Computed values

* Ag_4 cluster on Mo(110) with a 1/2 ML (2×1) O overlayer in threefold hollows, lowest-energy 3D or upright configuration: r2SCAN+rVV10 d_min(Ag-Ag) in the cluster 2.65 Å, nearest-neighbour distance to surface Mo 2.80 Å, net Bader charge of the cluster -0.11 e, net Hirshfeld spin moment of the cluster 0.0 μ_B, adhesion energy of the cluster to the support, without cluster relaxation energy (positive = attractive) 5.18 eV
* AlN, O_{N}-Ti_{Al}, charge 0, spin 1, about Cs symmetry, nucleus: Al with 3 N at 1.85 to 1.88 Å and 1 O at 1.86 Å, 3.18 Å from the atom with the most spin, mean of 2 alike: r2SCAN on HSE06 geometries (remark: the isotropic part lacks core polarization) ²⁷Al Fermi contact coupling A_iso 3.74 MHz, ²⁷Al anisotropic hyperfine constant b (A∥ = a + 2b) 0.44 MHz
* the reaction Si3H8* → SiH3SiHSiH3* + H* on Co/Si-terminated CoSi(100) precovered with 13.7 Si per nm², 1.17 nm² cell: r2SCAN+rVV10//rev-vdW-DF2 (remark: not checked against measurements; the slab's lower magnetic state isn't used) energy of reaction with all species adsorbed separately -1.16 eV
* 4H-SiC, Mg_{Si}-F_{i}, hexagonal Si site, spin moment 1 μB in charge state -2 and 0 μB in charge state -3: r2SCAN (remark: one charge is never the lowest (negative U); the pair isn't bound at some charges; such energies were too low in their lab check) vertical emission energy for recombination of a conduction band electron with the defect in charge state -2 0.16 eV, vertical photoionization energy for electron emission from charge state -3 1.25 eV, Eem^vert (h⁺ capture, initial q = -3) 1.35 eV, vertical valence-band-to-defect transition energy, initial charge -2 2.45 eV
* Si2N2O, O primary knock-on atom (PKA), single 22.6 eV recoil event, 200-atom sinoite supercell with a > b > c at 0 K, struck atom 2-fold coordinated by Si, momentum along [-0.39 1 -0.21], at 48° to the direction of a bonded atom, initial line of flight passing 0.6 Å from the N atom 2.6 Å ahead: HSE06 on r2SCAN geometries (remark: not checked against measurements) total formation energy of the relaxed residual defects 9.33 eV
* TS2 for the aqueous Cl2 oxidation of the Ga-P bond in the Ga(OH)2(H2O)-PH2 cluster model of GaP, 3 further explicit waters, etchant at 1 mol/L, multistep oxidation; at this point: Ga-P breaks: B3LYP-D4/C-PCM d(Ga–P) for the bond to the leaving group 3.475 Å, abs(ν_imag) 50 cm^-1
* a Ga dangling bond (backed by three N) with Si in place of the Ga near the interface of SiO2 on GaN(1-100), 0.6 Å into the GaN from interface 1: HISS (remark: one site in one model; a hybrid's energy for a metal is a doubtful reference; not checked against measurements) passivation reaction energy (negative if exothermic) exchanging atoms with Si and α-Ga (Fermi level at mid-gap of GaN) -0.01 eV
* (10-14) surface of FeCl2, reaction Fe(CO)* + CO(g) → Fe(CO)2* at a top Fe atom (originally bonded to 5 Cl), surface area of 1.50 nm² per cell: r2SCAN+rVV10 (remark: not checked against measurements; another spin state is close in energy) reaction energy of the ligand uptake step -0.10 eV
* (2×1)-reconstructed Si0.5Ge0.5(100) surface with each dimer atom terminated by one hydrogen atom, etch step (*Ge)(*Si)(*SiH)GeF + HF(g) → (*Si)(*SiH)GeF2 + *GeH (HF breaking the Ge-Ge back bond), Ge centre, starting bond lengths Ge–F 1.77 Å, Ge–Si 2.40 Å, Ge–Si 2.47 Å, Ge–Ge 2.44 Å, 2.44 Å bond cleaved, surface area per cell 1.22 nm²: HSE06-D3(BJ)//r2SCAN+rVV10 (remark: its k-points omit Γ, so the gap may be too wide; one random arrangement of the alloy) calculated electronic band gap of the thin slab prior to the step, with surface states included 2.04 eV, E_HOMO − E_vac of the slab before reaction -5.60 eV, LUMO level of the slab before the etch step (E_vac = 0) -3.56 eV, calculated band gap of the thin slab at the transition state, including surface states 1.92 eV, calculated electronic band gap of the product-adsorbed thin slab, with surface states included 2.16 eV
* amorphous In-Zn oxide (In:Zn = 2:1), Zn atom (bonded to 4 O; 3.02 Å from the defect) at an O vacancy (charge +2; the missing O was bonded to 3 In; nearest metals In at 2.1 Å, In at 2.5 Å, In at 2.8 Å, Zn at 3.0 Å and Zn at 3.3 Å): r2SCAN (remark: not checked against measurements; a learned potential made the glass; includes a lasting rearrangement of the glass; without the cell's charged background, about 0.2 eV higher per unit of positive charge; with the core hole its sign may differ) initial-state contribution to the Zn 1s binding energy shift from the average over Zn atoms in the defect-free film 0.33 eV, initial-state ΔBE(Zn 1s) vs. the same atom without the defect 0.23 eV
* dissociation of adsorbed SiHF into adsorbed SiH and F on the Co/Si-terminated CoSi2(110) surface: optB88-vdW//rev-vdW-DF2 (remark: the same calculation in rev-vdW-DF2 missed its lab check) Ea from the adsorbed reactant 0.68 eV
* single Ga atom on free-standing 1H-MoS2 monolayer with a double O_S substitution at one S column: HSE06+rVV10 on r2SCAN+rVV10 geometries (remark: not checked against measurements) penetration barrier through the sheet from the landing site 4.58 eV
* amorphous phase of In-Ga-Zn-O with 1:1:2 cation stoichiometry, O atom (bonded to 2 In and 2 Zn; 2.87 Å from the defect) at an O vacancy (charge +2; the missing O was bonded to 4 In; nearest metals In at 2.3 Å, In at 2.4 Å, In at 2.4 Å, Zn at 2.8 Å and In at 3.3 Å): HSE06 on r2SCAN geometries (remark: such values missed their lab check; a learned potential made the glass; includes a lasting rearrangement of the glass) C_Q(¹⁷O) -2.34 MHz
* elementary step SiCl4(ads) → SiCl3(ads) + Cl(ads) on CO-precovered (5.7 nm⁻²) δ-Ni2Si(100) with Ni termination, indexed in the b < a < c setting, in-plane cell area 1.05 nm²: harmonic transition-state theory on optB88-vdW//rev-vdW-DF2 (remark: the same calculation in rev-vdW-DF2 missed its lab check on clean surfaces' barriers; the layer rearranges into a higher form than its reference, and a lower one may exist; may be too fast, as any rise to the separated fragments isn't counted) log10 k_fwd (s⁻¹) at 200 °C 4.6, log10 k_fwd (s⁻¹) at 300 °C 5.8, log10 k_fwd (s⁻¹) at 400 °C 6.7
* HfO2:(Y,Ta) in the polar Pca2₁ phase, on 6.25% and 6.25% of cation sites respectively, (001) film under 0% biaxial strain, one quasirandom Hf28Y2Ta2O64 supercell, lowest of the unconstrained polarization-reversal paths found, 32 f.u. reversed: PBEsol (remark: not checked against measurements) ferroelectric switching barrier 35.8 meV per formula unit
* clean β-Mo2N (001) surface, ordered monolayer of the thiol C18H38S (R-SH → RS* + ½ H2, R = octadecyl), 5.54 × 10¹⁴ molecules/cm², 1 per cell: optB88-vdW on rev-vdW-DF2 geometries (remark: not checked against measurements; r2SCAN+rVV10's magnetism here may be an artefact; the uncoated surface has a lower, rebuilt form) ΔE_rxn per molecule (vs uncoated surface + gas, negative if favourable) -4.04 eV
* amorphous phase of In-Ga-Zn-O with 3:2:1 cation stoichiometry, In atom (bonded to 6 O; 2.71 Å from the defect) at interstitial H (charge +1; as a hydroxyl; nearest metals Ga at 2.5 Å, In at 2.7 Å, Zn at 2.8 Å, Ga at 3.1 Å and In at 3.1 Å): r2SCAN (remark: such values missed their lab check, which had only other elements; a learned potential made the glass; includes a lasting rearrangement of the glass) nuclear quadrupole interaction constant C_Q(¹¹⁵In) -199 MHz, electric field gradient asymmetry parameter 0.63
* isolated slab with 6 metal-atom layers built from bulk P21/c Hf0.5Zr0.5O2 in the (111) orientation, Hf and Zr in alternate planes, bare, doped with 1 La for Hf and 1 interstitial H per 49 Å² cell, dopants in the second cation layer: r2SCAN on r2SCAN+rVV10 geometries (remark: the same calculation in r2SCAN+rVV10 missed its lab check) seg. energy w.r.t. mid-film (negative means favorable) -1.035 eV per La
* adsorbate-free Rh(111), band of the antisymmetric C-H stretch of CH3 bonded to Al and Rh (2 modes per cell) at the reacting site before the step Cl* + AlMe2* → AlMe2Cl (earlier: AlMe2Cl monomer dissociates at its bond to Cl), in-plane cell area of 1.0 nm²: rev-vdW-DF2 (remark: such values missed their lab check in r2SCAN+rVV10) intensity-weighted band centre (harmonic) 2934 cm^-1
* 3/4-ML Cl-covered GaN(0001) (ML = one Cl per top Ga), etch step *GaCl2 + *N + HF(g) + HF(g) → *GaCl2-F + *N-H + HF(g), where F is shared with Ga and Ga (HF splitting its H-F bond over GaCl2 and N, with a second HF as the proton's relay), surface area of 1.05 nm² per cell: HSE06-D3(BJ)//r2SCAN+rVV10 (remark: not checked against measurements; a better way to the gas may need less; other bonds change too; the polar slab has an unscreened field; the product isn't quite the equation's) desorption energy of the volatile product 0.02 eV
* Si-N bond breaking by H3PO4(aq) in SiCN modeled as a SiF3-NHSi(CH3)3 cluster, 3 extra explicit H2O, [etchant] = 1 M, associative pathway: ωB97M-V/C-PCM//B3LYP-D4 (remark: this method missed its lab check; the change with temperature is unreliable; rough, as its top isn't a saddle; ωB97M-V's Si-N barriers are far below those from measured etch rates) base-10 logarithm of the per-bond Eyring rate in s⁻¹ at 80 °C and an etchant concentration of 1 mol L⁻¹ 2.9, base-10 logarithm of the per-bond Eyring rate in s⁻¹ at 160 °C and an etchant concentration of 1 mol L⁻¹ 5.0
* C2H5/θ-CuAl2(101) (Al/Cu-terminated), in-plane cell area 1.41 nm²: r2SCAN+rVV10//rev-vdW-DF2 (remark: not checked against measurements) E_f per adsorbate at 0.7 nm⁻² (average, referenced to CH4(g) and H2(g)) 0.95 eV, E_f per adsorbate at 2.1 nm⁻² (average, referenced to CH4(g) and H2(g)) 0.93 eV, E_f per adsorbate at 3.6 nm⁻² (average, referenced to CH4(g) and H2(g)) 0.95 eV, E_f per adsorbate at 4.3 nm⁻² (average, referenced to CH4(g) and H2(g)) 0.95 eV, E_f per adsorbate at 5.0 nm⁻² (average, referenced to CH4(g) and H2(g)) 1.06 eV, E_f per adsorbate at 6.4 nm⁻² (average, referenced to CH4(g) and H2(g)) 1.19 eV
* Cu (Fm-3m), cleavage fracture on a (100) plane decorated with In_Cu substitutional defects, Γ_In = 3.92 nm⁻² (1 per 4 primitive 2D cells), cell charge q = 0, cleaved between atomic planes spaced by 1.79 Å: RPBE on rescaled r2SCAN geometries (remark: not checked against measurements) relaxed cleavage energy (sum over both faces) 1.891 J/m²
* CH2CC* dissociation to CH2* + C2* on NiAl(100)-Al: rev-vdW-DF2 TS bond distance of the cleaving C–C bond 2.07 Å, ν‡ (magnitude of the imaginary frequency, fixed slab) 410 cm^-1, q_ads(TS), net Bader charge -3.07 e, zero-point energy correction to the forward activation energy -0.10 eV